Calculations on La₂NiAs (space group Cmcm, #63) with r2SCAN+rVV10 yield a mean Bader atomic volume of lanthanum of 25.1 Å3, a mean Bader atomic volume of nickel of 24.4 Å3 and a mean Bader atomic volume of arsenic of 34.4 Å3.
With r²SCAN, we obtain for K₂ScIO₆ (space group R3̄m, #166) a mean Bader atomic volume of potassium of 17.9 Å3, a mean Bader atomic volume of scandium of 8.7 Å3, a mean Bader atomic volume of iodine of 8.2 Å3 and a mean Bader atomic volume of oxygen of 14.8 Å3.
Calculations on BaPdAl₄ (space group Pmma, #51) with r²SCAN yield a mean Bader atomic volume of barium of 28.7 Å3, a mean Bader atomic volume of palladium of 34.8 Å3 and a mean Bader atomic volume of aluminum of 17.1 Å3.
With r²SCAN, we obtain for La2RhZnIn (space group P21/m) a mean Bader atomic volume of lanthanum of 24.8 Å3, a mean Bader atomic volume of rhodium of 24.8 Å3, a mean Bader atomic volume of zinc of 19.6 Å3 and a mean Bader atomic volume of indium of 34.0 Å3.
Calculations on BaAg₂BiSb (space group P4/nmm, #129) with r2SCAN+rVV10 yield a mean Bader atomic volume of barium of 28.3 Å3, a mean Bader atomic volume of silver of 23.2 Å3, a mean Bader atomic volume of bismuth of 32.4 Å3 and a mean Bader atomic volume of antimony of 31.7 Å3.
With r²SCAN, we obtain for Ba2Mg3Si4 (space group C2/m) a mean Bader atomic volume of barium of 27.6 Å3, a mean Bader atomic volume of magnesium of 7.7 Å3 and a mean Bader atomic volume of silicon of 35.0 Å3.
Calculations on MgPt3Ga3 (space group R-3) with r²SCAN yield a mean Bader atomic volume of magnesium of 5.5 Å3, a mean Bader atomic volume of platinum of 22.5 Å3 and a mean Bader atomic volume of gallium of 13.6 Å3.
With r²SCAN, we obtain for LuBiO₃ (space group R3̄, #148) a mean Bader atomic volume of lutetium of 12.5 Å3, a mean Bader atomic volume of bismuth of 18.9 Å3 and a mean Bader atomic volume of oxygen of 14.3 Å3.
Calculations on C₁₅H₁₇F₂NO (space group P1̄, #2) with r2SCAN+rVV10 yield a mean Bader atomic volume of carbon of 9.0 Å3, a mean Bader atomic volume of hydrogen of 6.3 Å3, a mean Bader atomic volume of oxygen of 14.2 Å3, a mean Bader atomic volume of nitrogen of 11.4 Å3 and a mean Bader atomic volume of fluorine of 15.8 Å3.
Calculations on Ba₂TeSe (space group R3̄m, #166) with r2SCAN+rVV10 yield a mean Bader atomic volume of barium of 29.2 Å3, a mean Bader atomic volume of tellurium of 54.3 Å3 and a mean Bader atomic volume of selenium of 45.2 Å3.
With r²SCAN, we obtain for rocksalt indium phosphide (space group Fm3̄m, #225) a mean Bader atomic volume of indium of 17.5 Å3 and a mean Bader atomic volume of phosphorus of 24.0 Å3.
With r2SCAN+rVV10, we obtain for RbAg₂Cd₂Cl₇ (space group I4/mmm, #139) a mean Bader atomic volume of rubidium of 30.2 Å3, a mean Bader atomic volume of silver of 18.4 Å3, a mean Bader atomic volume of cadmium of 15.6 Å3 and a mean Bader atomic volume of chlorine of 28.8 Å3.
With r²SCAN, we obtain for CuPt-ordered GaAlAs₂ a mean Bader atomic volume of gallium of 16.6 Å3, a mean Bader atomic volume of aluminum of 7.4 Å3 and a mean Bader atomic volume of arsenic of 33.7 Å3.
Calculations on C₁₇H₁₄BFN₂O₂ (space group P2₁, #4) with r2SCAN+rVV10 yield a mean Bader atomic volume of carbon of 11.0 Å3, a mean Bader atomic volume of hydrogen of 6.2 Å3, a mean Bader atomic volume of boron of 1.4 Å3, a mean Bader atomic volume of oxygen of 13.7 Å3, a mean Bader atomic volume of nitrogen of 13.2 Å3 and a mean Bader atomic volume of fluorine of 15.5 Å3.
With r²SCAN, we obtain for YCuP (space group P6̄m2, #187) a mean Bader atomic volume of yttrium of 15.1 Å3, a mean Bader atomic volume of copper of 15.8 Å3 and a mean Bader atomic volume of phosphorus of 21.8 Å3.
Calculations on Mo₃Co₃N (space group Fd3̄m, #227) with r²SCAN yield a mean Bader atomic volume of molybdenum of 13.8 Å3, a mean Bader atomic volume of cobalt of 11.2 Å3 and a mean Bader atomic volume of nitrogen of 8.6 Å3.
With r²SCAN, we obtain for YScMgIn (space group F4̄3m, #216) a mean Bader atomic volume of yttrium of 19.7 Å3, a mean Bader atomic volume of scandium of 15.8 Å3, a mean Bader atomic volume of magnesium of 18.1 Å3 and a mean Bader atomic volume of indium of 44.2 Å3.
With r²SCAN, we obtain for V₃Ru (space group Immm, #71) a mean Bader atomic volume of vanadium of 11.2 Å3 and a mean Bader atomic volume of ruthenium of 19.0 Å3.
Calculations on NaAgPuSe₃ (space group Cmcm, #63) with r2SCAN+rVV10 yield a mean Bader atomic volume of sodium of 10.7 Å3, a mean Bader atomic volume of silver of 20.6 Å3, a mean Bader atomic volume of plutonium of 19.8 Å3 and a mean Bader atomic volume of selenium of 32.9 Å3.
With r2SCAN+rVV10, we obtain for Ba₃BiN (space group Pm3̄m, #221) a mean Bader atomic volume of barium of 29.2 Å3, a mean Bader atomic volume of bismuth of 59.9 Å3 and a mean Bader atomic volume of nitrogen of 20.0 Å3.
Calculations on CaMg₂Cu₄ (space group I4/mmm, #139) with r²SCAN yield a mean Bader atomic volume of calcium of 13.7 Å3, a mean Bader atomic volume of magnesium of 6.5 Å3 and a mean Bader atomic volume of copper of 22.8 Å3.
With r²SCAN, we obtain for CaCO₃ (calcium carbonate) (space group Pnma, #62) a mean Bader atomic volume of calcium of 12.0 Å3, a mean Bader atomic volume of carbon of 3.1 Å3 and a mean Bader atomic volume of oxygen of 15.7 Å3.
With r²SCAN, we obtain for CdHF₃ (space group P2₁/c, #14) a mean Bader atomic volume of cadmium of 13.6 Å3, a mean Bader atomic volume of hydrogen of 0.8 Å3 and a mean Bader atomic volume of fluorine of 13.3 Å3.
With r²SCAN, we obtain for Ta₄Mo₂Ga₃C₃ (space group C2/c, #15) a mean Bader atomic volume of tantalum of 13.5 Å3, a mean Bader atomic volume of molybdenum of 14.2 Å3, a mean Bader atomic volume of gallium of 17.7 Å3 and a mean Bader atomic volume of carbon of 10.3 Å3.